1. LaAsO4 [Cmc2_1], using the LaTaO4 cell parameters: PBE mean NN distance 1.907 Å, average distance from the As site to its 6 nearest neighbors 2.000 Å
2. MnFe5Ni6 [P4/mmm], on the lattice of MnPt5Ni6: PBEsol mean NN distance 2.580 Å, average distance from the Fe site to its 12 nearest neighbors 2.612 Å
3. K2Te [Fm-3m], +1% biaxial (110) strain at constant perpendicular cell length: PBE mean NN distance 3.584 Å, shortest Te–neighbor distance in the first coordination shell 3.584 Å, longest Te–X distance (X = first-shell neighbor) 3.599 Å
4. NaCoO2 [Pmmn], +2% strain along [001], no Poisson relaxation: PBE mean NN distance 2.008 Å, shortest Co–neighbor distance in the first coordination shell 1.889 Å, longest Co–X distance (X = first-shell neighbor) 1.900 Å
5. VReS4, freestanding sheet: PBE mean NN distance 2.355 Å, thickness between the outermost atoms 3.055 Å, lattice constant a 3.126 Å, cell parameter along the b axis 5.430 Å, average distance from the V site to its 6 nearest neighbors 2.353 Å
6. Zn2PCl [P3m1], +3% biaxial (0001) strain at constant perpendicular cell length: PBE+D3(BJ) mean NN distance 2.373 Å, shortest Zn–neighbor distance in the first coordination shell 2.264 Å, longest Zn–X distance (X = first-shell neighbor) 2.601 Å
7. GeSi2N4 [Cc], -3% strain along [001], no Poisson relaxation: PBEsol mean NN distance 1.736 Å, shortest N–neighbor distance in the first coordination shell 1.710 Å, longest N–X distance (X = first-shell neighbor) 1.839 Å
8. Pb3HfNb2O9 [Cmmm], -3% biaxial (001) strain at constant perpendicular cell length: PBEsol mean NN distance 2.133 Å, shortest Pb–neighbor distance in the first coordination shell 2.740 Å, longest Pb–X distance (X = first-shell neighbor) 2.846 Å
9. GeBi2S2Te2, freestanding sheet, uniaxial strain of +3.2% in the sheet plane, transverse to the shortest primitive vector, no Poisson relaxation: PBEsol mean NN distance 2.825 Å, thickness between the outermost atoms 10.52 Å, shortest S–neighbor distance in the first coordination shell 2.529 Å, longest S–X distance (X = first-shell neighbor) 2.763 Å
10. HfTiGe2 [Amm2], +3% biaxial strain in the (001) plane, other dimensions held: PBEsol mean NN distance 2.713 Å, shortest Ti–neighbor distance in the first coordination shell 2.681 Å, longest Ti–X distance (X = first-shell neighbor) 3.093 Å
11. In4AlNP4 [R3m], on the lattice of Ga4AlNP4: r2SCAN mean NN distance 2.253 Å, mean radius of the first coordination shell around the indium site 2.318 Å
12. Ag2CuSn [P21/m], +3% biaxial strain in the (001) plane, other dimensions held: PBEsol mean NN distance 2.791 Å, shortest Ag–neighbor distance in the first coordination shell 2.754 Å, longest Ag–X distance (X = first-shell neighbor) 3.172 Å
13. Hf4C3N [Cmmm], +3% strain along [100], no Poisson relaxation: PBEsol mean NN distance 2.288 Å, shortest Hf–neighbor distance in the first coordination shell 2.286 Å, longest Hf–X distance (X = first-shell neighbor) 2.340 Å
14. Co3Ag [Imm2], +1.5% shear strain between [001] and [010]: PBEsol mean NN distance 2.425 Å, shortest Ag–neighbor distance in the first coordination shell 2.566 Å, longest Ag–X distance (X = first-shell neighbor) 2.760 Å
15. WO2 [P4_2/mnm], using the PbO2 cell parameters: PBEsol mean NN distance 2.109 Å, average distance from the W site to its 6 nearest neighbors 2.186 Å
16. WTiO4 [Cmmm], shear strain of +3.6% between the [100] and [001] directions: PBE mean NN distance 1.986 Å, shortest O–neighbor distance in the first coordination shell 1.968 Å, longest O–X distance (X = first-shell neighbor) 2.030 Å